Calculated properties

formula, symmetry, functional, E_form [eV atom⁻¹]
monoclinic LaLiSe2, P21/c, r2SCAN, -2.0